Calculated properties

According to DFT-r2SCAN, In8PCAs6 (Amm2) (far pair) has an a-axis length of 8.379 angstrom, a unit-cell edge length b of 8.385 angstrom, a c lattice constant of 23.93 angstrom and a minimum C–C separation of 7.401 angstrom. At the r2SCAN-L level, Ni substituting for Ta in wolframite-type GaTaO4 (P2/c) (1 in 4) shows a total magnetic moment per cell of 1 μ_B and a largest single-site spin moment (m_max) of 0.285 μ_B. At the HSE12 level, the (10-10) surface of CsKNa2Te2 (P-3m1) (13.9 Å film) shows a calculated Eg^dir of 2.209 eV. At the DFT-HSE06 level, a neutral Y-on-La antisite (site 2 of 3) in La3YO6 (P-6m2) (30-atom cell, from the pure elements) (remark: doubtful: it includes the strain energy of another functional's geometry) shows a formation energy of -0.1 eV.